PBEsol ΔSCF on r2SCAN+rVV10 geometries run on bare C54-phase TiSi2(001), surface Ti atom (bonded to 5 Si, and to Cl of the adsorbate; 0.1 Å above the adsorbate-free surface's top heavy atom) beside reacted HCl (split into Cl (on Ti) and H (on Si and Ti)), coverage 0.64 per nm² (remark: its lab check passed, but had no case like this; the thin slab distorts; the surface is metastable, as it has a lower form; includes a rearrangement of the slab; its calibration, in a metal, may not carry over; other products may be lower) finished: BE(Ti 2p3/2) relative to the Fermi edge with single-line experimental calibration = 454.16 eV
r2SCAN ΔSCF on r2SCAN+rVV10 geometries run on bare TiN(100), surface Ti atom (bonded to 5 N, and to Cl of the adsorbate; 0.1 Å above the adsorbate-free surface's top heavy atom; one of 2 alike) beside reacted Cl2 (split into 2 × Cl (on Ti)), coverage 0.86 per nm² (remark: its lab check passed, but had no case like this; its calibration, in a metal, may not carry over; other products may be lower) finished: BE(Ti 2p3/2) relative to the Fermi edge with single-line experimental calibration = 455.35 eV